First-principles data

HSE06-D3(BJ) on r2SCAN+rVV10 geometries gives one Xe atom on free-standing monolayer h-BN with a ten-atom hole (two fused rings) whose 8 rim atoms each carry one H (at the saddle point for crossing the sheet, with one of the relaxed defect's two inequivalent sides defined as upper) a calculated E_gap(Γ) for a sheet supercell of 94 atoms of 5.58 eV.

ωB97M-V//r2SCAN+rVV10 gives the reaction N-H* + Ru(EtCp)2 → N-Ru(EtCp)* + EtCpH (Ru(EtCp)2 = bis(ethylcyclopentadienyl)ruthenium) at a full inhibitor layer of methanesulfonic acid (bound by MeSO3H + NH2* → CH3SO3* + NH3; 3.4 per nm²) on amorphous Si₃N₄ with 4.3×10¹⁴ cm⁻² NH₂ and 4.3×10¹⁴ cm⁻² NH (simulation cell cross-section 1.16 nm²) (remark: not checked against measurements; its edge-sharing tetrahedra may be unusually reactive; one patch of a glass that a learned potential made; the slab has a lower form) an E(adsorbed products) − E(separated reactants) of 2.70 eV and a reaction energy from the separated reactants to the separated products of 3.13 eV.

HSE06+rVV10 on r2SCAN+rVV10 geometries predicts that one V atom on free-standing pristine monolayer GaSe (remark: not checked against measurements; a trap on the path costs more to leave; the highest hop lies on one face, not in the crossing) has an activation energy for penetration of the sheet from the site where it lands of 0.04 eV.

HSE06 predicts that a Sn dopant on a Si site in N₂OSi₂ [Cmc2₁] (charge -1, spin 1/2, about C1 symmetry, nucleus: O with 1 Si at 1.62 Å and 1 Sn at 2.02 Å, 2.02 Å from the atom with the most spin) (remark: this charge is never the stable one) has a ¹⁷O principal hyperfine coupling constant (smallest in magnitude) of -106 MHz, a principal component of A(¹⁷O) with the second-largest magnitude of -108 MHz, a ¹⁷O A-tensor eigenvalue of largest magnitude of -198 MHz and an A_iso^core(¹⁷O) of 23.5 MHz.

r2SCAN+rVV10 on rescaled rev-vdW-DF2 geometries gives P in place of one Ni atom 0.7 Å below the Ni-terminated δ-Ni2Si(100) surface (axes b < a < c) (remark: the same calculation in rev-vdW-DF2 missed its lab check on pure metals) a ΔE_seg (this site minus the equivalent site at 3.8 Å depth) of -0.61 eV.

HSE06-D3(BJ)//r2SCAN+rVV10 predicts that the etch step (*Ge)(*GeCl)(*Si)SiCl + HCl(g) → (*Ge)(*GeCl)SiCl2 + *SiH (HCl breaking the Si-Si back bond) on Si₀.₅Ge₀.₅(100)-(2×1), with one Cl on each dimer atom (1.22 nm^2 surface supercell) (remark: not checked against measurements; one random arrangement of the alloy) has an adsorption energy before reaction (negative if bound) of -0.17 eV and an E(product) − E(separated reactants) of -0.02 eV.

DD-PBE0 gives a peroxy linkage formed by self-trapped holes (charge state +2) in an amorphous oxide of In and Zn in the atomic ratio 1:5 (localized within a few Å of a VBM O site, initial d(O–Zn) = 1.89, 1.91, 1.93 Å, E_F = E_CBM, vs. the pristine film) (remark: a learned potential made the glass; not checked against measurements, and a related check on crystals missed; one site in one model) a ΔE_f (charge +2) of 3.91 eV.

ωB97M-V//ωB97X-D3(BJ) gives gaseous MoO2Cl (name: chlorodioxomolybdenum) (remark: not checked against measurements) a VIE of 9.73 eV, an ionization energy (adiabatic) of 9.43 eV and a vertical electron affinity EA_v of 2.24 eV.

r2SCAN gives the 180° domain wall on (010) in polar orthorhombic (Pca21) ZrO2 (with the tetragonal pattern reversed and the polar layers in register, which is locally Pbca, at -3% biaxial strain across the polar axis) (remark: not checked against measurements; a lower form on the path isn't counted) an E_DW of -72.3 mJ/m² and a wall-migration energy barrier for a single step of the entire wall, with O moving across the cation plane of 141.0 mJ/m².

optB88-vdW//rev-vdW-DF2 predicts that CO adsorbed on Ru(0001) precovered with 7.9 CO per nm² (1.02 nm² cell) (remark: the same calculation in rev-vdW-DF2 missed its lab check on clean surfaces) has a surface binding energy of the adsorbate, E_b (negative if bound) of -1.63 eV and a change in E_ads with respect to the pristine surface (positive = less strongly bound) of 0.36 eV.

r2SCAN with semicore states gives an O atom (bonded to 3 In and 1 Zn at 1.91 to 2.22 Å) in In-Ga-Zn oxide (amorphous, 4:1:1 metal atomic ratio) (quenched, defect-free, sample ID 1) (remark: such values missed their lab check; a learned potential made the glass) a ¹⁷O NMR quadrupolar coupling parameter C_Q of -2.32 MHz.

ωB97M-V/C-PCM//B3LYP-D4 predicts that the H₃PO₄-assisted Si-N hydrolysis step in aqueous etching of SiCN (modeled by the Si(NH₂)₃-NHCH₃ cluster) (associative pathway, 3 additional explicit waters, etchant concentration 1 mol/L) (remark: this method missed its lab check) has a Gibbs free energy of the reactant complex relative to the separated reactants at 25 °C of -18.8 kJ mol⁻¹, a relative Gibbs energy of TS1 (Si-O formation, 25 °C, separated reactants taken as zero) of 14.1 kJ mol⁻¹, a G_rel of the 1st intermediate (adduct, T = 25 °C, referenced to separated reactants) of -12.9 kJ mol⁻¹, a free energy of the second transition state (2 hydrogen transfers) with respect to the isolated reactants at 25 °C of -2.9 kJ mol⁻¹, a ΔG(separated reactants → adduct Int2) at 25 °C of -71.8 kJ mol⁻¹ and a ΔG‡ for Si-N bond cleavage via TS3 measured from the separated reactants at 25 °C of -33.8 kJ mol⁻¹.

binary-encounter-Bethe (BEB) theory on Hartree-Fock orbitals with an ωB97M-V threshold predicts that gaseous TeHBr (name: bromohydridotellurium) (remark: not checked against measurements) has an electron-impact ionisation rate coefficient for Maxwellian electrons at kT = 2 eV of 5.4e-16 m³/s, an electron-impact ionisation rate coefficient for Maxwellian electrons at kT = 3 eV of 3.7e-15 m³/s, an electron-impact ionisation rate coefficient for Maxwellian electrons at kT = 5 eV of 2e-14 m³/s and an electron-impact ionisation rate coefficient for Maxwellian electrons at kT = 10 eV of 8.6e-14 m³/s.

HSE06 (partly with r2SCAN force constants) + T-matrix and Boltzmann transport predicts that Ti on C's site in 4H-SiC [P63mc] (4H polytype, hexagonal (h) C site, charge +2, Ti relaxed off the site, like an interstitial beside a vacancy, no free-carrier scattering, 1e20 defects/cm³) (remark: the same calculation in r2SCAN missed its lab check on dopants that give free carriers; the defect's scattering is probably a little low; from a small supercell, whose images affect the defect strongly) has a κ_lat perpendicular to c at 300 K of 170 W/m-K and a phonon thermal conductivity parallel to the c-axis at T = 300 K of 156 W/m-K.

r2SCAN+rVV10 gives 1,3-dimethylimidazol-2-ylidene adsorbed on bare monoclinic WO3(001) (molecular adsorbate, areal density 0.92 nm⁻²) (remark: a self-trapped state could be lower; the gap nearly closes, so it's sensitive to the cell and method) a shortest adsorbate–surface C–O distance of 1.27 Å and a largest Δr(C–N) upon adsorption of -0.013 Å.

B2GP-PLYP-D3(BJ)//ωB97X-D3(BJ) predicts that the gas-phase dissociative ionization e⁻ + TiPhCl3 → TiPhCl2 + Cl⁺ + 2 e⁻ (remark: not checked against measurements) has a thermochemical threshold E_th(0 K) of 17.21 eV.

HISS + one-dimensional multiphonon theory with HSE06 coupling predicts that a S dopant on an O site in sapphire (Al₂O₃) (total magnetic moment 0 μB for q = +2 and 1 μB for q = +1) (remark: one charge is never the lowest (negative U); a lower electronic state was found; one vibration describes it poorly; such values missed their lab check badly, and real capture can be far faster) has a direct nonradiative multiphonon hole capture cross section at T = 300 K, initial charge state +1 of 6.3e-18 cm².

HSE06 predicts that polar orthorhombic (Pca21) Hf0.5Zr0.5O2 with Gd on 12.5% of the cation sites and Ta on 12.5% of the cation sites (stress-free, one quasi-random Hf12Zr12Gd4Ta4O64 cell, single domain, axis 1 the long one and 3 along the polarization as counted from fluorite) (remark: not checked against measurements) has an elastic stiffness constant C44 of 86 GPa, an elastic stiffness constant C55 of 69 GPa and an elastic stiffness constant C66 of 114 GPa.

r2SCAN predicts that LiNbO3 [R3c] (LiNbO3-type structure, in compression along [0001], other stresses relaxed) has a d(Nb–O) of the most stretched bond at compressive strain ε_c = 0% of 2.135 Å, a d(Nb–O) of the most stretched bond at compressive strain ε_c = 0.8% of 2.129 Å, a d(Nb–O) of the most stretched bond at compressive strain ε_c = 2% of 2.120 Å, a d(Nb–O) of the most stretched bond at compressive strain ε_c = 4% of 2.106 Å, a d(Nb–O) of the most stretched bond at compressive strain ε_c = 6% of 2.094 Å and a d(Nb–O) of the most stretched bond at compressive strain ε_c = 8% of 2.086 Å.

optB88-vdW//rev-vdW-DF2 gives SiH₃SiH₂SiH₂(ads) → SiH₃SiH₂(ads) + SiH₂(ads) on mixed-terminated (Ni/Si) NiSi(111) (remark: the same calculation in rev-vdW-DF2 missed its lab check; the surface itself rearranges) a transition-state energy relative to the adsorbed reactant of 0.59 eV.

transition-state theory on RPBE//r2SCAN+rVV10 gives the reaction Mg (adatom) + Ga (top layer) → Mg (top layer) + Ga (adatom) (an adatom's exchange into the top layer) on unpassivated clean GaP(110) surface (periodic surface cell, 1.25 nm²) (remark: not checked against measurements) a log10 of the rate constant in s⁻¹ at 400 °C of 6.0, a log10 of the rate constant in s⁻¹ at 550 °C of 7.4 and a log10 of the rate constant in s⁻¹ at 700 °C of 8.3.

CCSD(T)//PBE0-D3(BJ) gives the gas-phase reaction Ru(MeCp)(dmpd) + H2 → Ru(MeCp)H + Hdmpd (dmpd: 2,4-dimethylpentadienyl) (remark: not checked against measurements; the saddle lies below the separated products; oxidative addition wasn't searched) an enthalpy of activation, ΔH‡, at T = 298 K for a single step, with separated reactants as the zero of enthalpy of 198.9 kJ mol⁻¹.

HSE06 gives O vacancy with added N near the amorphous Al₂O₃/amorphous InGaZnO₄ interface (2.0 Å from interface 2 on the amorphous Al₂O₃ side) (remark: one site in one model; a lower structure may be missing; its depth differs with its charge; not checked against measurements) a defect passivation energy, N₂ molecule reference, mid-gap Fermi level of amorphous InGaZnO₄ (negative = energy released) of 3.82 eV and a DFT reaction energy of NH₃ passivation with 3/2 H₂ by-product, E_F at mid-gap in amorphous InGaZnO₄ (negative values exothermic) of 4.93 eV.

RPBE on r2SCAN+rVV10 geometries gives a zero-bias junction of w-Al₀.₆₇Sc₀.₃₃N(0001) with Ti-terminated TiN(111) on both sides (8 cation planes thick, ordered alloy with zigzag chains of the rarer cation, rock-salt TiN strained to fit the film, abrupt single-domain model, with 1 N added for each outermost cation at its top interface, polarized away from the top interface) (remark: not checked against measurements; the electrode is strained by up to 5.6%; an electrode reconstructed; includes any change in the interface's reconstruction) a ΔE vs. the stoichiometric interface (ref. N₂, 0 K, uncorrected) of -0.71 eV per N added.